First-principles data

Ru₂Al₃ (I4/mmm, tetragonal), B bound to the Ru vacancy, B coordination: 4 Ru + 1 Al, one Al atom shifted from Al site to Ru site | DFT-r2SCAN | B vibrational energy ħω (lowest of three modes, frozen host lattice) 62 meV | B vibrational energy ħω (middle of three modes, frozen host lattice) 64 meV | highest vibrational mode energy ħω of B (host atoms fixed) 64 meV